crystal & system & functional & remark & oxygen K-edge absorption threshold shift ΔE relative to the same atom in the absence of the defect [eV] & E$_{centroid}$(with defect) − E$_{centroid}$(without defect) for the same atom's O K-edge absorption [eV] \\
\hline
amorphous InGaZnO$_4$ & O atom (neighbours Ga at 1.92 Å (which has 4 O), Zn at 1.97 Å (4 O), In at 2.13 Å (5 O), Zn at 2.25 Å (5 O); 2.48 Å from the defect) at an O vacancy (charge 0; the missing O was bonded to 3 In and 1 Ga; nearest metals Ga at 1.8 Å, In at 2.0 Å, In at 2.3 Å, In at 2.6 Å and Ga at 3.6 Å) & r2SCAN with a full core hole & such values missed their lab check; a learned potential made the glass; it may ionize in a larger cell & -0.66 & -0.21 \\